First-principles data

Crystal & Symmetry & System & Method & Eg used (HSE06+SOC) [eV] \\
\hline
HgLiI3 & Cmc2_1 & - & r2SCAN's bands fitted to HSE06's (with spin-orbit coupling) & 2.36 \\
GaCuSeS & I2_12_12_1 & - & r2SCAN's bands fitted to HSE06's (with spin-orbit coupling) & 1.73 \\
Cu2S & P43212 & temperature: 900, bands: hse06, carriers: electrons, doping: 19 & r2SCAN's bands fitted to HSE06's (with spin-orbit coupling) & 1.46 \\
Zn2PN3 & Cmc21 & - & r2SCAN's bands fitted to HSE06's (with spin-orbit coupling) & 4.17 \\